Simulation summary

tetragonal InBN2 (P-4m2, #115) by DFT (LDA) (remark: without LO-TO splitting) -> ω_max(Γ) 897 cm^-1
tetragonal In2AlMg (I-4m2, #119), (001)-plane biaxial strain: +1.5% by DFT-PBEsol -> atomic volume 22 Å³ per atom